MgAg$_2$GeSSe$_3$ (space group Cm) / HSE06 / average Ge-site bond length (4 nearest neighbors): 2.341 Å